DFT results

ZnTlGaO4 (space group R3m, #160), neutral antisite Tl on the Ga sublattice, 28 atoms per supercell / GGA-PBE / average nearest-neighbor outward relaxation at the defect site 0.190 Å / max. displacement of host atoms 0.199 Å
ScIn3Al2N6 (space group P3m1), neutral Al-on-In antisite (site 3 of 3), 36-atom cell / GGA-PBE / average nearest-neighbor outward relaxation at the defect site -0.224 Å / max. displacement of host atoms 0.266 Å
TiNiSi2 (space group P4/mmm, #123), neutral Ni monovacancy, 32 atoms per supercell / GGA-PBEsol / average nearest-neighbor outward relaxation at the defect site -0.005 Å / max. displacement of host atoms 0.284 Å
HfTi3O8 (space group Immm), neutral O vacancy (site 1 of 3), 36-atom cell / GGA-PBEsol / average nearest-neighbor outward relaxation at the defect site 0.277 Å / max. displacement of host atoms 0.320 Å
GeHf3O8 (space group C2, #5), neutral O monovacancy (site 2 of 4), 24 atoms per supercell / GGA-PBE / average nearest-neighbor outward relaxation at the defect site -0.173 Å / max. displacement of host atoms 0.196 Å
stannite Cu2ZnGeS4 (space group I-42m), neutral Ge vacancy, 32-atom cell / GGA-PBEsol / average nearest-neighbor outward relaxation at the defect site -0.143 Å / max. displacement of host atoms 0.191 Å
WMoO4 (space group P-6m2), neutral W vacancy, 24-atom cell / PBE+D3(BJ) / average nearest-neighbor outward relaxation at the defect site 0.070 Å / max. displacement of host atoms 0.121 Å
Nb2AsP (space group Cm), neutral As-on-P antisite (site 1 of 3), 36-atom cell / GGA-PBE / average nearest-neighbor outward relaxation at the defect site 0.048 Å / max. displacement of host atoms 0.052 Å
WMo2S6 (space group Cm, #8), neutral Mo monovacancy (site 1 of 2), 27 atoms per supercell / PBE+D3(BJ) / average nearest-neighbor outward relaxation at the defect site -0.012 Å / max. displacement of host atoms 0.093 Å
In2Ga2SSe3 (space group R3m, #160), neutral antisite Ga on the In sublattice (site 1 of 2), 32 atoms per supercell / PBE+D3(BJ) / average nearest-neighbor outward relaxation at the defect site -0.141 Å / max. displacement of host atoms 0.171 Å
MgNiTi2O6 (space group R3, #146), neutral Mg monovacancy, 40 atoms per supercell / GGA-PBEsol / average nearest-neighbor outward relaxation at the defect site 0.112 Å / max. displacement of host atoms 0.203 Å
θ-TaN, neutral Ta monovacancy, 36 atoms per supercell / GGA-PBEsol / average nearest-neighbor outward relaxation at the defect site 0.102 Å / max. displacement of host atoms 0.150 Å
In4PAs3 (space group P3m1), neutral As-on-P antisite, 32-atom cell / GGA-PBE / average nearest-neighbor outward relaxation at the defect site 0.059 Å / max. displacement of host atoms 0.075 Å
ordered Sb2S0.5Te2.5 (space group P1, #1), neutral antisite Sb on the Te sublattice (site 2 of 5), 30 atoms per supercell / PBE+D3(BJ) / average nearest-neighbor outward relaxation at the defect site -0.075 Å / max. displacement of host atoms 0.189 Å
Zr2MoRh3 (space group R-3m, #166), neutral Zr monovacancy, 24 atoms per supercell / GGA-PBE / average nearest-neighbor outward relaxation at the defect site -0.042 Å / max. displacement of host atoms 0.406 Å
ordered W0.5Mo0.5N (space group P6_3/mmc, #194), neutral W monovacancy, biaxial ε∥ = +0.75%, (0001) plane in the ordered lattice's basis, cell size 32 atoms / GGA-PBE / average nearest-neighbor outward relaxation at the defect site 0.001 Å / max. displacement of host atoms 0.113 Å
ordered Hf0.75Ti0.25O2 (space group I-42m, #121), neutral Hf monovacancy (4-fold site), 24 atoms per supercell / GGA-PBEsol / average nearest-neighbor outward relaxation at the defect site 0.247 Å / max. displacement of host atoms 0.339 Å
ordered Ge0.25Si1.75C (space group P3m1, #156), neutral Si monovacancy (site 3 of 7), 36 atoms per supercell / rev-vdW-DF2 / average nearest-neighbor outward relaxation at the defect site 0.001 Å / max. displacement of host atoms 2.905 Å
NbWS3Te (space group P3m1, #156), neutral S monovacancy (site 3 of 3), 24 atoms per supercell / PBE+D3(BJ) / average nearest-neighbor outward relaxation at the defect site -0.036 Å / max. displacement of host atoms 0.039 Å
Nb2VTiN4 (space group P-3m1, #164), neutral vanadium monovacancy, 32 atoms per supercell / GGA-PBEsol / average nearest-neighbor outward relaxation at the defect site 0.072 Å / max. displacement of host atoms 0.116 Å
Mg14ZnAl (space group Amm2, #38), neutral Mg monovacancy (site 3 of 7), 32 atoms per supercell / GGA-PBE / average nearest-neighbor outward relaxation at the defect site -0.037 Å / max. displacement of host atoms 0.335 Å
ullmannite NiSbS, neutral antisite Sb on the S sublattice, 24 atoms per supercell / r²SCAN / average nearest-neighbor outward relaxation at the defect site 0.126 Å / max. displacement of host atoms 0.165 Å
sphalerite (ZnS), neutral S monovacancy, 32 atoms per supercell / GGA-PBEsol / average nearest-neighbor outward relaxation at the defect site -0.333 Å / max. displacement of host atoms 0.333 Å
body-centered tetragonal ZnO, neutral Zn monovacancy, 32 atoms per supercell / LDA / average nearest-neighbor outward relaxation at the defect site 0.213 Å / max. displacement of host atoms 0.301 Å
HfSTe (space group P3m1), neutral S vacancy, 27-atom cell / PBE+D3(BJ) / average nearest-neighbor outward relaxation at the defect site 0.293 Å / max. displacement of host atoms 0.293 Å
ordered AlP0.5As0.5 (space group Pm, #6), neutral P monovacancy (site 1 of 3), 24 atoms per supercell / r²SCAN / average nearest-neighbor outward relaxation at the defect site -0.122 Å / max. displacement of host atoms 0.355 Å
Ba2SrCdGe4Si (space group Cm, #8), neutral Ge monovacancy (next to 1 Cd and 2 Ge), 27 atoms per supercell / GGA-PBEsol / average nearest-neighbor outward relaxation at the defect site -0.027 Å / max. displacement of host atoms 0.236 Å
InGa2Al3N6 (space group Cm, #8), neutral Al monovacancy (site 2 of 3), 24 atoms per supercell / GGA-PBE / average nearest-neighbor outward relaxation at the defect site 0.210 Å / max. displacement of host atoms 0.248 Å
Sn2S2SeTe (space group P3m1), neutral Te vacancy, 24-atom cell / r2SCAN+D3(BJ) / average nearest-neighbor outward relaxation at the defect site -0.008 Å / max. displacement of host atoms 0.123 Å
SiGe (space group Cm), neutral Ge vacancy (site 3 of 5), 30-atom cell / GGA-PBEsol / average nearest-neighbor outward relaxation at the defect site -0.364 Å / max. displacement of host atoms 0.478 Å
Ni3IrGe2Si2 (space group I4mm, #107), neutral antisite Ir on the Ni sublattice (next to 4 Ge and 2 Si), 32 atoms per supercell / GGA-PBE / average nearest-neighbor outward relaxation at the defect site 0.024 Å / max. displacement of host atoms 0.153 Å
GaAlO3 (space group R32, #155), neutral antisite Al on the Ga sublattice, 40 atoms per supercell / GGA-PBE / average nearest-neighbor outward relaxation at the defect site -0.059 Å / max. displacement of host atoms 0.072 Å